crystal; space group; system; theory; result
HgIrCl6; C2; sheet, 1 layer; vdW-DF-cx; calculated band gap 0.00 eV
Hf-Ir-Co compound Hf2IrCo2; P4/mbm, No. 127; (100) surface, thickness t = 9.9 Å; HSE06; work function 3.25 eV
lithium magnesium cobalt oxide Li9Mg2CoO3; P-3m1, No. 164; -; PBEsol+SOC; net moment 0.07 μB per atom
rubidium nickel hydride Rb2NiH4; I4/mmm, No. 139; -; PBEsol; "lowest optical phonon at the zone centre (negative if imaginary) 57.96 cm⁻¹; mean electronic relative permittivity 3.041; long-wavelength refractive index (mean over directions) 1.744"